crystal	space group	system	theory	result
rhombohedral Au2BaMg	R-3m	-	DFT-r2SCAN	formation enthalpy -0.71 eV atom⁻¹
Ge3N4	P31c	Co substituting for Ge (site 1 of 2), 1 in 12	DFT-HSE06	computed energy gap between occupied and unoccupied states 0.817 eV; total spin moment m_s of the cell 3 μ_B; largest atomic spin magnetic moment 2.580 μ_B